clean Si(001)-(2×1) surface, reaction SiH4(g) → SiH3* + H* (dissociative adsorption; SiH3 goes to the Ge atom and H to the Si atom) at the two atoms of one dimer (bare Si and bare Ge), 2.36 nm² surface cell by r²SCAN+rVV10 => Si-Ge distance at the transition state (a bond that the reaction forms) 2.79 Å, H-Si distance at the transition state (a bond that the reaction forms) 1.56 Å, Si-H distance at the transition state (a bond that the reaction breaks) 1.83 Å, lower bound on the transition state's imaginary frequency 228 cm-1
clean Ge(111)-2×2 adatom surface, reaction Si2H6(g) → SiH3* + SiH3* (dissociative adsorption; SiH3 goes to the Ge adatom and SiH3 to the Ge rest atom) at an adatom and the nearest rest atom (bare Ge and bare Ge), 1.66 nm² surface cell by r²SCAN+rVV10 => Si-Ge distance at the transition state (a bond that the reaction forms, shorter of two) 2.69 Å, Si-Ge distance at the transition state (a bond that the reaction forms, longer of two) 2.80 Å, Si-Si distance at the transition state (a bond that the reaction breaks) 2.60 Å, lower bound on the transition state's imaginary frequency 261 cm-1